gas-phase dissociative electron attachment e⁻ + nBuSH → CH3CH2CH2CHSH⁻ + H, parent molecule: 1-butanethiol; PBE0-D3(BJ)//ωB97X-D3(BJ) (remark: not checked against measurements); 0 K thermochemical threshold energy 3.28 eV